## ordered Ga0.25Al0.75N (Pmn21)
DFT (r2SCAN) results
field gradient Vzz (Ga): 1.07 ×10²¹ V/m²
field gradient's asymmetry (Ga): 0.06
quadrupole coupling size (Ga): 4.43 MHz
highest NQR line (Ga): 2.22 MHz

## Ga1 Te1 Zr1 (P4/nmm)
DFT (r2SCAN) results
states at the Fermi level: 0.42 per eV per atom

## Ga3 La3 Pt8 (C2/m)
DFT (r2SCAN) results
interband ε2 (3 eV): 15
interband ε2 (5 eV): 7.2

## Na4NiF6 (R-3c)
r²SCAN+U results
volume: 12.0 Å³ per atom

## Mo1 O6 Sr2 Ta1 (I4/m)
r²SCAN+U shifted to the HSE06 gap results
calculated onset above band gap: 0.92 eV
onset of direct absorption at 10 per μm: 3.04 eV
direct absorption at 589 nm: 0.00 per μm
efficiency of an ideal solar cell 0.5 μm thick by direct absorption: 4.0 %

## Ba1 In3 Pt1 (I4mm)
DFT (r2SCAN) results
electrons per atom (filled shells, Ba 5p): 5.9
band centre from the Fermi level (filled shells, Ba 5p): -13.64 eV
electrons per atom (filled shells, Pt 5d): 9.1
band centre from the Fermi level (filled shells, Pt 5d): -2.94 eV
electrons per atom (filled shells, In 5s): 1.2
band centre from the Fermi level (filled shells, In 5s): -5.38 eV

## Al2 Sm1 Zn2 (I4/mmm)
DFT (r2SCAN) results
plasma frequency: 4.85 eV
rms Fermi velocity: 7.90 ×10⁵ m/s
resistivity times mean free path: 17.9 ×10⁻¹⁶ Ω m²
lowest plasma frequency: 3.69 eV
highest plasma frequency: 5.34 eV
resistivity times mean free path along best axis: 15.9 ×10⁻¹⁶ Ω m²

## Li1 Na2 Se6 Y3 (C2/m)
r²SCAN+rVV10 results
hole mass (at 6° from a): 0.90 m_e
hole mass (along b): 0.92 m_e
hole mass (at 6° from the normal to the ab plane): 1.0 m_e